When TaAgO3 (perovskite type) is measured, the density is 9.244 g/cm³ (X-ray cell volume). DFT-HSE06 predicts that TaAgO$_3$ in R$\bar{3}$c has a computed direct gap E$_g$^dir of 3.57 eV and a ρ$_{calc}$ of 9.20 g/cm³.
DFT-HSE06 gives BaYb3O4 in Pm-3m a computed direct gap E$_g$^dir of 1.23 eV.
When BaSe (B1, Fm-3m) is measured, the density is 5.02 g/cm³. When BaSe (NaCl type, Fm-3m) is measured, the smallest direct gap is 3.66 eV (single crystal, 2 K, direct gap at X point). HSEsol gives B2 BaSe a computed direct gap E$_g$^dir of 2.10 eV, a ρ$_{calc}$ of 5.97 g/cm³ and an E$_{hull}$ (compound itself excluded from the hull) of 163 meV atom⁻¹.
DFT-HSE06 gives VTlCl$_3$ in P6$_3$/mmc a computed direct gap E$_g$^dir of 3.50 eV.